Calculated properties

crystal & space group & system & expt. & method & remark & highest-frequency Γ mode without LO–TO splitting [1/cm] \\
\hline
Ag1 Rh1 Sn1 Ti1 & F$\bar{4}$3m & - & - & PBEsol & without LO-TO splitting & 188 \\
Au2 Ga1 Mg1 & Fm$\bar{3}$m & - & - & PBEsol & without LO-TO splitting & 237 \\
Ag2HgGeS2Se2 & Fmm2 & - & - & MACE-MPA-0+D3(BJ) (machine-learned potential) & without LO-TO splitting & 329 \\
CH$_3$Br & Cmc2$_1$ & - & - & r2SCAN+D3(BJ) & without LO-TO splitting & 3200 \\
Bi2 Li1 Nb1 O6 & R3 & - & - & MACE-MPA-0 (machine-learned potential) & without LO-TO splitting & 677 \\
ordered W$_{0.5}$Mo$_{2.5}$Al & P$\bar{4}$m2 & - & - & EAM (force field) & without LO-TO splitting & 328 \\
WMn2GaB4 & Pmmm & - & - & PBEsol & without LO-TO splitting & 895 \\
Al2 Mg1 Pd5 & I4/mmm & - & - & EAM (force field) & doubtful: it relaxed to a cell whose proportions differ from the given one's by over 8%; without LO-TO splitting & 343 \\
Cd2ScBiO6 & R3 & - & - & SevenNet-0 (machine-learned potential) & without LO-TO splitting & 626 \\
Fe1 Pd1 Pt1 Te6 & P312 & - & - & MACE-MPA-0 (machine-learned potential) & without LO-TO splitting & 181 \\
Ag1 Au1 In4 Ni2 & P2/m & - & - & PET-OMat-S (machine-learned potential) & without LO-TO splitting & 212 \\
CaPb3 & Pm-3m & - & - & PBEsol & without LO-TO splitting & 154 \\
As2 Ga6 N1 P3 & Pm & - & - & GFN1-xTB (tight binding) & without LO-TO splitting & 379 \\
BaBi2Sc2O7 & R32 & - & - & MACE-MPA-0 (machine-learned potential) & without LO-TO splitting & 761 \\
Al4B3P7 & Imm2 & - & - & PBEsol & without LO-TO splitting & 681 \\
O7 P2 Si1 & P6$_3$/m & -2% biaxial strain in the (0001) plane & unstrained O7 P2 Si1 (cubic, Pa-3): highest zone-centre phonon 1234 cm⁻¹ (polycrystal, Ag mode, Raman spectroscopy) & PBEsol & without LO-TO splitting & 1264 \\
Mg1 Mn2 Pb1 Te4 & R3m & - & - & PBEsol & not the ground state; without LO-TO splitting & 247 \\
Ge5 Pb3 & R3m & - & - & MACE-MPA-0 (machine-learned potential) & without LO-TO splitting & 263 \\
Co2 Ni1 Pt1 & P4/mmm & - & - & EAM (force field) & without LO-TO splitting & 282 \\
CdAt2 & I-42d & - & - & HISS & without LO-TO splitting & 132 \\
In2 Sn1 & Fm$\bar{3}$m & on the lattice of In2Ge & - & vdW-DF-cx & without LO-TO splitting & 140 \\
In2 Mg1 & I4/mmm & +4.5% uniaxial strain along [110] & - & MACE-MPA-0 (machine-learned potential) & without LO-TO splitting & 169 \\
Ag1 La4 Pd1 Sn8 & Cm & - & - & MACE-MPA-0 (machine-learned potential) & without LO-TO splitting & 198 \\
Ba2 O6 Pd1 Zr1 & Fm$\bar{3}$m & - & - & MACE-MPA-0 (machine-learned potential) & without LO-TO splitting & 653 \\